HfSn3S8 in No. 164 by HSE06+D3(BJ) → theoretical electronic band gap 1.58 eV
Ti10CdIn in No. 12, uniaxial [100] strain of -2% by r²SCAN → softest optical mode frequency at q = 0 (negative if unstable) 78.51 cm^-1
BaHfAs2O8 in No. 12 by SevenNet-0 (machine-learned potential) → V/N 16.6 Å³/atom
CsPSSe2 in No. 71, uniaxial [100] strain of -1.6% by MS1 → V/N 36.3 Å³/atom